a (100)-oriented PdAu4Ag3 surface (space group I4/mmm, #139) (10.1 Å film) was studied in HSE06 (remark: doubtful: it includes the strain energy of another functional's geometry), where its surface energy equals 0.97 J m-2.